Calculated properties

formula; space group; system; functional; remark; result
Si; Fd3̄m, cubic; under [111] uniaxial compressive stress; RPBE; -; "true stress in compression at 0.8% strain 1.40 GPa; true stress in compression at 2% strain 3.52 GPa; true stress in compression at 4% strain 7.13 GPa; true stress in compression at 6% strain 10.8 GPa; true stress in compression at 8% strain 14.3 GPa; true stress in compression at 10% strain 17.4 GPa"
LiTaO₃; R3c, rhombohedral; LiNbO₃ prototype, [0001] compression, all other stresses zero; RPBE; past the first instability in r2SCAN; "true stress in compression at 14% strain 29.8 GPa; true stress in compression at 16% strain 34.6 GPa; true stress in compression at 18% strain 39.3 GPa; true stress in compression at 20% strain 44.1 GPa; true stress in compression at 22% strain 48.4 GPa; true stress in compression at 24% strain 52.9 GPa"
MoSi₂; I4/mmm, tetragonal; C11b, compression ∥ [001], all other σij = 0; DFT-r2SCAN; -; "true stress in compression at 0.8% strain 4.19 GPa; true stress in compression at 2% strain 11.0 GPa; true stress in compression at 4% strain 23.9 GPa; true stress in compression at 6% strain 38.8 GPa; true stress in compression at 8% strain 56.0 GPa; true stress in compression at 10% strain 73.8 GPa"
Si₃N₄; P6₃/m, hexagonal; β-Si₃N₄ prototype, compression ∥ [0001], all other σij = 0; RPBE; past the first instability in r2SCAN; "true stress in compression at 24% strain 212.9 GPa; true stress in compression at 25% strain 228.6 GPa; true stress in compression at 25.5% strain 226.2 GPa; true stress in compression at 26% strain 176.4 GPa"
Mo; Im3̄m, cubic; under [111] uniaxial compressive stress; RPBE; -; "true stress in compression at 0.8% strain 2.10 GPa; true stress in compression at 2% strain 5.64 GPa; true stress in compression at 4% strain 12.4 GPa; true stress in compression at 6% strain 20.4 GPa; true stress in compression at 8% strain 29.9 GPa; true stress in compression at 10% strain 41.5 GPa"
InP; F4̄3m, cubic; under [100] uniaxial compressive stress; RPBE; -; "true stress in compression at 0.8% strain 0.43 GPa; true stress in compression at 2% strain 1.06 GPa; true stress in compression at 4% strain 2.02 GPa; true stress in compression at 6% strain 2.85 GPa; true stress in compression at 8% strain 3.62 GPa; true stress in compression at 10% strain 4.27 GPa"
C; Fd3̄m, cubic; under [100] uniaxial compressive stress; DFT-r2SCAN; -; "true stress in compression at 24% strain 227.6 GPa; true stress in compression at 26% strain 231.3 GPa; true stress in compression at 28% strain 232.2 GPa; true stress in compression at 30% strain 228.2 GPa"
TiN; Fm3̄m, cubic; under [110] uniaxial compressive stress; DFT-PBEsol; past the first instability in r2SCAN; "true stress in compression at 27% strain 124.4 GPa; true stress in compression at 28% strain 126.3 GPa"
Al2O3; R-3c; corundum-type structure, in compression along [2-1-10], other stresses relaxed; RPBE; -; "true stress in compression at 0.8% strain 2.97 GPa; true stress in compression at 2% strain 7.46 GPa; true stress in compression at 4% strain 14.9 GPa; true stress in compression at 6% strain 22.2 GPa; true stress in compression at 8% strain 28.9 GPa; true stress in compression at 10% strain 34.2 GPa"
Al; Fm-3m; in compression along [100], other stresses relaxed; DFT-PBEsol; -; "true stress in compression at 11.3% strain 8.27 GPa; true stress in compression at 12% strain 8.22 GPa; true stress in compression at 12.5% strain 7.96 GPa; true stress in compression at 13% strain 7.54 GPa; true stress in compression at 14% strain 6.35 GPa"
RuAl; Pm3̄m, cubic; under [111] uniaxial compressive stress; DFT-r2SCAN; past the first instability in r2SCAN; "true stress in compression at 12% strain 71.3 GPa; true stress in compression at 14% strain 90.4 GPa; true stress in compression at 16% strain 111.7 GPa; true stress in compression at 18% strain 135.3 GPa; true stress in compression at 20% strain 162.2 GPa; true stress in compression at 22% strain 193.8 GPa"
TaN; P-6m2; WC-type structure, in compression along [10-10], other stresses relaxed; RPBE; -; "true stress in compression at 12% strain 78.7 GPa; true stress in compression at 14% strain 90.5 GPa; true stress in compression at 16% strain 98.3 GPa; true stress in compression at 16.6% strain 99.2 GPa; true stress in compression at 18% strain 96.3 GPa"
Ru; P6₃/mmc, hexagonal; under [21̄1̄0] uniaxial compressive stress; DFT-r2SCAN; past the first instability in r2SCAN; true stress in compression at 18% strain 108.9 GPa
GaN; P63mc; wurtzite structure, in compression along [10-10], other stresses relaxed; DFT-PBEsol; -; "true stress in compression at 0.8% strain 2.29 GPa; true stress in compression at 2% strain 5.70 GPa; true stress in compression at 4% strain 11.3 GPa; true stress in compression at 6% strain 16.8 GPa; true stress in compression at 8% strain 21.8 GPa; true stress in compression at 10% strain 26.4 GPa"
WSi₂; I4/mmm, tetragonal; C11b, compression ∥ [001], all other σij = 0; DFT-r2SCAN; -; "true stress in compression at 0.8% strain 4.56 GPa; true stress in compression at 2% strain 12.0 GPa; true stress in compression at 4% strain 26.1 GPa; true stress in compression at 6% strain 42.5 GPa; true stress in compression at 8% strain 61.4 GPa; true stress in compression at 10% strain 83.1 GPa"
AlN; P6₃mc, hexagonal; B4 structure, compression ∥ [21̄1̄0], uniaxial stress state; DFT-PBEsol; -; "true stress in compression at 0.8% strain 2.59 GPa; true stress in compression at 2% strain 6.64 GPa; true stress in compression at 4% strain 14.1 GPa; true stress in compression at 6% strain 22.3 GPa; true stress in compression at 8% strain 31.4 GPa; true stress in compression at 10% strain 41.7 GPa"
Ir; Fm3̄m, cubic; under [110] uniaxial compressive stress; DFT-PBEsol; -; "true stress in compression at 0.8% strain 5.23 GPa; true stress in compression at 2% strain 14.0 GPa; true stress in compression at 4% strain 30.9 GPa; true stress in compression at 6% strain 51.0 GPa; true stress in compression at 8% strain 74.3 GPa; true stress in compression at 10% strain 100.8 GPa"
SiO₂; P3₁21, trigonal; low-quartz structure, compression ∥ [0001], zero lateral and shear stresses; RPBE; -; true stress in compression at 12% strain 10.4 GPa
Ga₂O₃; C2/m, monoclinic; β-Ga2O3 structure, b < c < a, β = 104°, uniaxial compression along [010], all other stress components relaxed; DFT-PBEsol; past the first instability in r2SCAN; "true stress in compression at 12% strain 43.6 GPa; true stress in compression at 14% strain 53.8 GPa; true stress in compression at 16% strain 65.2 GPa; true stress in compression at 18% strain 78.0 GPa; true stress in compression at 20% strain 93.0 GPa; true stress in compression at 22% strain 109.9 GPa"
CoSi₂; Fm3̄m, cubic; fluorite, under uniaxial compressive stress in the [111] direction; DFT-PBEsol; -; "true stress in compression at 0.8% strain 2.04 GPa; true stress in compression at 2% strain 5.35 GPa; true stress in compression at 4% strain 11.1 GPa; true stress in compression at 6% strain 17.2 GPa"
HfO₂; P2₁/c, monoclinic; baddeleyite phase, a < b < c, β = 100°, uniaxial compression along [010], all other stress components relaxed; DFT-PBEsol; past the first instability in r2SCAN; "true stress in compression at 10% strain 27.2 GPa; true stress in compression at 10.7% strain 28.8 GPa; true stress in compression at 11% strain 29.0 GPa; true stress in compression at 11.2% strain 28.4 GPa"